First-principles data

| Compound | Symmetry | System | Method | Remark | Result |
|---|---|---|---|---|---|
| A15 Nb$_3$Al | Pm$\bar{3}$n | dilute limit of Cu doping | r2SCAN | it replaces Al | enthalpy of solution at saturation 0.17 eV; volume change -3.0 Å³ per solute atom |
| Ba3Al4O9 | P-1 | Cr on Al's site, site 2i at 0.26 0.72 0.43 | HSE06 | - | (+1/+2) defect level above the top of the valence band 0.78 eV; (+1/+2) defect level below the bottom of the conduction band 4.64 eV; (0/+1) defect level above the top of the valence band 3.26 eV; (0/+1) defect level below the bottom of the conduction band 2.16 eV; (−1/0) defect level above the top of the valence band 4.47 eV; (−1/0) defect level below the bottom of the conduction band 0.94 eV |